Simulation summary

1. GaIn2Mg3Ba3 (space group P-62m, hexagonal): AM05 atomic volume 31.4 Å³/atom
2. HgRb4P2 (space group R-3m, rhombohedral): vdW-DF-cx K0 20 GPa
3. Sr2Sn2Bi (space group Cmmm): mBEEF (remark: doubtful: it includes the strain energy of another functional's geometry) ΔHf -0.65 eV/atom
4. MnTe (space group P63/mmc, hexagonal): GGA-PBEsol (remark: doubtful) mean density of states in a window of roughly ±0.2 eV centred on EF 0.452 states/eV per atom